Simulation summary

When β-In0.5Ga1.5O3/β-Al0.5In0.5GaO3 on β-In0.5Ga1.5O3(−201) is calculated with a dielectric-dependent hybrid + spin-orbit coupling, the conduction-band edge of the second layer above that of the first layer is 0.268 eV, the calculated E_g(first layer) is 4.42 eV and the calculated E_g(second layer) is 4.59 eV.

We ran HSE06 + spin-orbit coupling on the In0.75Al0.25P0.9375Sb0.0625–CdS heterointerface, coherently strained to (110)-oriented In0.75Al0.25P0.9375Sb0.0625 (remark: this method failed a lab check: barrier for electrons) and found that its conduction-band edge of the second layer above that of the first layer is -0.519 eV.

When the In0.5625Al0.4375As0.9375Sb0.0625–Hg0.125Zn0.875S0.375Te0.625 heterointerface, coherently strained to (110)-oriented InAs0.3125P0.6875 is calculated with HSE06 + spin-orbit coupling (remark: this method failed a lab check: barrier for electrons), the conduction-band edge of the second layer above that of the first layer is 0.200 eV.

We ran HSE06 + spin-orbit coupling on the Si0.6875Ge0.3125–Si0.875Ge0.125 heterointerface, coherently strained to (110)-oriented Si and found that its conduction-band edge of the second layer above that of the first layer is -0.0335 eV, its valence-band edge of the first layer above that of the second layer is 0.202 eV, its calculated E_g(first layer) is 0.848 eV and its calculated E_g(second layer) is 1.02 eV.

When the In0.4375Ga0.5625Sb–Al0.875Ga0.125Sb heterointerface, coherently strained to (001)-oriented GaSb is calculated with HSE06 + spin-orbit coupling, the conduction-band edge of the second layer above that of the first layer is 0.549 eV, the valence-band edge of the first layer above that of the second layer is 0.519 eV, the calculated E_g(first layer) is 0.326 eV and the calculated E_g(second layer) is 1.39 eV.

We ran HSE06 + spin-orbit coupling on the In0.0625Al0.4375Ga0.5N–Al0.9375Ga0.0625N heterointerface, coherently strained to (0001)-oriented AlN and found that its conduction-band edge of the second layer above that of the first layer is 0.992 eV, its calculated E_g(first layer) is 3.94 eV and its calculated E_g(second layer) is 5.47 eV.

When YScO3/LaScO3 on BiScO3(001) is calculated with a dielectric-dependent hybrid + spin-orbit coupling (remark: this method failed a lab check: barrier for electrons), the conduction-band edge of the second layer above that of the first layer is -0.284 eV.

When SrHfO3/Sr0.5Pb0.5HfO3 on SrHfO3(001) is calculated with a dielectric-dependent hybrid + spin-orbit coupling (remark: this method failed a lab check: barrier for electrons), the conduction-band edge of the second layer above that of the first layer is -0.960 eV.

When In0.5625Al0.25Ga0.1875As0.25P0.75/In0.5625Al0.25Ga0.1875As on InP(001) is calculated with HSE06 + spin-orbit coupling, the conduction-band edge of the second layer above that of the first layer is -0.336 eV, the valence-band edge of the first layer above that of the second layer is -0.202 eV, the calculated E_g(first layer) is 1.52 eV and the calculated E_g(second layer) is 0.981 eV.

When the In0.3125Al0.375Ga0.3125As–InP heterointerface, coherently strained to (001)-oriented InP is calculated with HSE06 + spin-orbit coupling, the conduction-band edge of the second layer above that of the first layer is -0.103 eV, the valence-band edge of the first layer above that of the second layer is 0.303 eV, the calculated E_g(first layer) is 1.18 eV and the calculated E_g(second layer) is 1.38 eV.

When the Ge–Si heterointerface, coherently strained to (001)-oriented Si0.03Ge0.97 is calculated with HSE06 + spin-orbit coupling, the conduction-band edge of the second layer above that of the first layer is -0.765 eV, the valence-band edge of the first layer above that of the second layer is 0.536 eV, the calculated E_g(first layer) is 0.715 eV and the calculated E_g(second layer) is 0.486 eV. As measured, the interface of Ge with Si has a valence band offset of 0.17 eV (in size, Ge grown on crystalline Si, Ge likely amorphous, synchrotron photoemission). As measured, the interface of Si with Ge has a conduction band offset of 0.222 eV (in size, 298 K, n-Ge on p-Si heterojunction, capacitance-voltage).

We ran HSE06 + spin-orbit coupling on the InAs–InP0.625Sb0.375 heterointerface, coherently strained to (110)-oriented InAs and found that its conduction-band edge of the second layer above that of the first layer is 0.444 eV, its valence-band edge of the first layer above that of the second layer is -0.198 eV, its calculated E_g(first layer) is 0.300 eV and its calculated E_g(second layer) is 0.546 eV.